Task: estimate the r2SCAN result for CaNiN (P4/mmm).
Answer: total magnetic moment per atom 0.00 μB per atom

Q: What does r2SCAN+rVV10 give for K2NpSnCl8 (P2/m)?
A: The total magnetic moment per atom is 0.25 μB per atom.

Q: What does r2SCAN give for NiPt5Bi (P4/mmm, No. 123)?
A: The total magnetic moment per atom is 0.00 μB per atom.

Task: estimate the rev-vdW-DF2 result for cubic pyrochlore Cd2Re2O7.
Answer: total magnetic moment per atom 0.00 μB per atom

Q: What does r2SCAN+rVV10 give for La7TcCl12 (R-3, No. 148)?
A: The total magnetic moment per atom is 0.00 μB per atom.

Q: What does r2SCAN give for Ta2Ru3Sn (Pmmm, No. 47)?
A: The total magnetic moment per atom is 0.00 μB per atom.

Task: estimate the r2SCAN+rVV10 result for YTa6Cl18 (R-3, No. 148).
Answer: total magnetic moment per atom 0.00 μB per atom

Q: What does r2SCAN+U give for AgMo(SO4)2 (C2/m, No. 12)?
A: The total magnetic moment per atom is 0.00 μB per atom.

Task: estimate the r2SCAN result for LaBi6O4(PO4)4 (P-1).
Answer: total magnetic moment per atom 0.00 μB per atom

Task: estimate the r2SCAN+U+rVV10 result for FeCl6 (P-1, No. 2).
Answer: total magnetic moment per atom 0.00 μB per atom

Task: estimate the r2SCAN result for Ca8AuZn2 (C2/m, No. 12).
Answer: total magnetic moment per atom 0.00 μB per atom

Q: What does r2SCAN+rVV10 give for IrMoTe4 (P1, No. 1)?
A: The total magnetic moment per atom is 0.00 μB per atom.

Task: estimate the r2SCAN result for BaLa2Pt (R3m, No. 160).
Answer: total magnetic moment per atom 0.05 μB per atom

Q: What does r2SCAN give for ZrTi2Cu (Immm, No. 71)?
A: The total magnetic moment per atom is 0.43 μB per atom.

Q: What does r2SCAN give for Na2Ca3BiO6 (C2/m, No. 12)?
A: The total magnetic moment per atom is 0.00 μB per atom.

Task: estimate the r2SCAN+rVV10 result for La4CoC (P2/m, No. 10).
Answer: total magnetic moment per atom 0.00 μB per atom

Q: What does r2SCAN give for Fr3BiF7 (Cm, No. 8)?
A: The total magnetic moment per atom is 0.00 μB per atom.

Q: What does r2SCAN give for Sc6AgC4 (Cmcm, No. 63)?
A: The total magnetic moment per atom is 0.00 μB per atom.

Task: estimate the r2SCAN result for CaLa2Rh (P63/mmc, No. 194).
Answer: total magnetic moment per atom 0.01 μB per atom

Q: What does r2SCAN give for La4Ag2C (C2/m)?
A: The total magnetic moment per atom is 0.00 μB per atom.

Q: What does r2SCAN give for LaY2Mg2 (Cmcm, No. 63)?
A: The total magnetic moment per atom is 0.00 μB per atom.

Q: What does r2SCAN+U+rVV10 give for Co3TeO8 (C2/m, No. 12)?
A: The total magnetic moment per atom is 0.00 μB per atom.

Q: What does r2SCAN+rVV10 give for Rb2Y2USe6 (C2/m, No. 12)?
A: The total magnetic moment per atom is 0.18 μB per atom.

Task: estimate the r2SCAN+rVV10 result for BaN (P-1, No. 2).
Answer: total magnetic moment per atom 0.00 μB per atom